DFT results

formula, space group, system, theory, remark, result
monoclinic HgCu2GeS3Te, Cm, "Bi_Te, substitution level 1/4", r²SCAN, -, lattice constant a 8.085 Å; lattice constant b 7.986 Å; lattice constant c 6.727 Å; mean distance from the doped site to its 4 nearest neighbours 2.679 Å; change in volume per atom 0.546 %
Zn5SSe2Te2, Cm, -, r²SCAN, -, electron effective mass 0.13 m_e
CoCu3Ni, Cm, -, PET-OMat-S (machine-learned potential), doubtful: the cell and its end members may not have kept one structure, energy of mixing from Co4Ni and Cu4Ni in the I4/m structure 98.04 meV/atom
monoclinic Mo3W2S6Se4, Cm, "two-dimensional structure, number of layers: 2", optB88-vdW, -, electron effective mass 0.49 m_e
cubic AlV15, Pm-3m, "Vac_V^0 (site 1 of 4), aluminum-rich, 32 atoms/cell", rMS-RPBEl, doubtful: it includes the strain energy of another functional's geometry, formation energy 2.2 eV
rutile germanium(IV) oxide, P4_2/mnm, "Li_Ge, substitution level 1/8", r²SCAN+D3(BJ), -, substitution energy 6.3 eV
orthorhombic GaCrAg2F8, Cmmm, "V_Ag^0, calculated in a cell of 24 atoms", SCAN+rVV10, -, calculated widest gap near the Fermi level 2.780 eV; calculated gap between filled and empty levels 0.000 eV
orthorhombic In2Ce3LaGe4, Amm2, -, PBEsol+SOC, -, magnetic moment 0.2 μB/atom